DFT results

| compound | system | functional | remark | result |
|---|---|---|---|---|
| surface reaction SiH<sub>3</sub>Cl(ad) → SiH<sub>3</sub>(ad) + Cl(ad) on the Si termination of tetragonal MoSi<sub>2</sub>(112) in the presence of preadsorbed Si (16.9 atoms per nm²) | slab cell with a surface area of 1.24 nm² | harmonic transition-state theory on optB88-vdW//rev-vdW-DF2 | the same calculation in rev-vdW-DF2 missed its lab check on clean surfaces' barriers; the layer has a lower arrangement that the search missed; the surface itself rearranges; counts from the reactant's rearranged layer | log10 γ at 300 °C, γ = reaction probability per gas-surface collision -5.3 |
| the reaction Mo(C6H6)2* → Mo(C6H6)* + C6H6* on Mo(110) precovered with 11.4 H per nm² | 1.75 nm² cell | harmonic transition-state theory on RPBE//rev-vdW-DF2 | any barrier to entering the layer is left out; DFT didn't follow the whole path; may be too fast, as any rise to the separated fragments isn't counted | log10 of the probability of reaction per impinging gas molecule at 300 °C, provided the layer does not block it -17.1 |
| decomposition of surface-bound RuO<sub>3</sub> to surface-bound RuO<sub>2</sub> and O on Ru(0001) already carrying 9.8 O adatoms per nm² | slab cell with a surface area of 1.02 nm² | harmonic transition-state theory on r²SCAN+rVV10//rev-vdW-DF2 | the same calculation in rev-vdW-DF2 missed its lab check on clean surfaces' barriers; any barrier to entering the layer is left out | log10 of the probability of reaction per impinging gas molecule at 300 °C, provided the layer does not block it 0.0 |
| reaction Ti(CH3)2Cp2* → Ti(CH3)2(Cp)* + (Cp)* on Si-terminated C54-TiSi2(111) | - | harmonic transition-state theory on RPBE//rev-vdW-DF2 | a much lower path may exist; DFT didn't follow the whole path | log10 γ at 300 °C, γ = reaction probability per gas-surface collision -20.7 |
| *SiI<sub>2</sub>(CH<sub>3</sub>)<sub>2</sub> → *SiI(CH<sub>3</sub>)<sub>2</sub> + *I over Cu(111) | - | harmonic transition-state theory on RPBE//rev-vdW-DF2 | - | log10 γ at 300 °C, γ = reaction probability per gas-surface collision -13.9 |
| reaction Rh(cod)(Cp)* → Rh(cyclo[CCHCHCHCH])(cod)* + H* on Rh(111) precovered with 5.7 NH per nm² | 1.57 nm² cell, cod: 1,5-cyclooctadiene | harmonic transition-state theory on optB88-vdW//rev-vdW-DF2 | the same calculation in rev-vdW-DF2 missed its lab check on clean surfaces' barriers; any barrier to entering the layer is left out; may be too fast, as any rise to the separated fragments isn't counted | log10 of the probability of reaction per impinging gas molecule at 300 °C, provided the layer does not block it -1.7 |
| elementary step Al(C<sub>2</sub>H<sub>5</sub>)<sub>3</sub>* → Al(C<sub>2</sub>H<sub>5</sub>)<sub>2</sub>* + C<sub>2</sub>H<sub>5</sub>* over the Al termination of θ-CuAl<sub>2</sub>(001) in the presence of 4.1 preadsorbed C<sub>2</sub>H<sub>5</sub> species per nm² | slab cell with a surface area of 1.46 nm² | harmonic transition-state theory on rev-vdW-DF2 | this method missed its lab check on clean surfaces' barriers; the layer rearranges into a higher form than its reference, and a lower one may exist; getting through the layer probably has a higher barrier; may be too fast, as any rise to the separated fragments isn't counted | log10 of the probability of reaction per impinging gas molecule at 300 °C, provided the layer does not block it -4.3 |
| reaction Ru(acac)3* → Ru(CH3C(O)CC(CH3)O)(acac)2* + H* on Al-terminated RuAl(100) precovered with 1.2 acac per nm² | 1.61 nm² cell, acac: acetylacetonate | harmonic transition-state theory on optB88-vdW//rev-vdW-DF2 | the same calculation in rev-vdW-DF2 missed its lab check on clean surfaces' barriers; the barrier may be too high, as the path starts above the reactants' lowest state; any barrier to entering the layer is left out; may be too fast, as any rise to the separated fragments isn't counted | log10 of the probability of reaction per impinging gas molecule at 300 °C, provided the layer does not block it 0.0 |
| reaction Ir(MeCp)(cod)* → Ir(cyclo[C(CH2)CHCHCHCH])(cod)* + H* on Ir(111) precovered with 0.6 (MeCp) per nm² | 1.61 nm² cell, cod: 1,5-cyclooctadiene | harmonic transition-state theory on rev-vdW-DF2 | this method missed its lab check on clean surfaces' barriers; any barrier to entering the layer is left out; may be too fast, as any rise to the separated fragments isn't counted | log10 of the probability of reaction per impinging gas molecule at 300 °C, provided the layer does not block it -1.0 |
| reaction Ni(iPr-amd)2* → Ni(iPr-amd)* + iPr-amd* on Al/Ni-terminated NiAl(110) precovered with 0.6 iPr-amd per nm² | 1.64 nm² cell, iPr-amd: N,N'-diisopropylacetamidinate | harmonic transition-state theory on rev-vdW-DF2 | this method missed its lab check on clean surfaces' barriers; the barrier may be far too high, as the top wasn't joined to the reactant; any barrier to entering the layer is left out; no saddle, as the path falls straight to the products; may be too fast, as any rise to the separated fragments isn't counted | log10 of the probability of reaction per impinging gas molecule at 300 °C, provided the layer does not block it -3.5 |
| surface dissociation step AlClI<sub>2</sub>* + * → AlI<sub>2</sub>* + Cl* on Al/Co-terminated CoAl(110) | - | harmonic transition-state theory on RPBE//rev-vdW-DF2 | - | log10 γ at 300 °C, γ = reaction probability per gas-surface collision 0.0 |
| surface dissociation step AlH<sub>2</sub>I* + * → AlHI* + H* on Al/Rh-terminated RhAl(110) | - | harmonic transition-state theory on rev-vdW-DF2 | this method missed its lab check on barriers | log10 γ at 300 °C, γ = reaction probability per gas-surface collision 0.0 |
| the reaction Si2Cl6* → SiCl2SiCl3* + Cl* on Si-terminated CoSi2(111) precovered with 2.7 Co per nm² | 1.12 nm² cell | harmonic transition-state theory on RPBE//rev-vdW-DF2 | DFT didn't follow the whole path; the saddle is mainly another motion than the bond's breaking | log10 γ at 300 °C, γ = reaction probability per gas-surface collision -10.3 |
| the reaction Al(C2H5)3* → Al(C2H5)2* + C2H5* on Al/Sc-terminated Al3Sc(111) precovered with 16.4 Al per nm² | 1.16 nm² cell | harmonic transition-state theory on optB88-vdW//rev-vdW-DF2 | the same calculation in rev-vdW-DF2 missed its lab check on clean surfaces' barriers; may be too fast, as any rise to the separated fragments isn't counted | log10 γ at 300 °C, γ = reaction probability per gas-surface collision 0.0 |
| Si<sub>3</sub>H<sub>8</sub>(ads) → SiH<sub>3</sub>SiH<sub>2</sub>SiH<sub>2</sub>(ads) + H(ads) on Ni-terminated δ-Ni<sub>2</sub>Si(100) (axes b < a < c) | - | harmonic transition-state theory on rev-vdW-DF2 | this method missed its lab check on barriers; the barrier may be too low, as DFT didn't follow the whole path; it probably has a faster way to split | log10 γ at 300 °C, γ = reaction probability per gas-surface collision 0.0 |
| splitting of AlH(CH<sub>3</sub>)F* into AlHF* + CH<sub>3</sub>* on the mixed aluminum/iridium-terminated IrAl(110) surface | - | harmonic transition-state theory on r²SCAN+rVV10//rev-vdW-DF2 | the same calculation in rev-vdW-DF2 missed its lab check on barriers | log10 γ at 300 °C, γ = reaction probability per gas-surface collision 0.0 |